Simulation summary

We ran r2SCAN+D3(BJ) on a Cu_Ni center in CdI2-type NiO₂ (1 in 9) and found that its net spin moment of the cell is 1 μB and its largest spin moment on one atom is 0.546 μB.

When a Zr_Er center in RbErO₂ (R3̄m, rhombohedral) (1 in 7) is calculated with hybrid DFT (HSE06) (remark: doubtful), the net spin moment of the cell is 18 μB and the largest spin moment on one atom is 2.958 μB.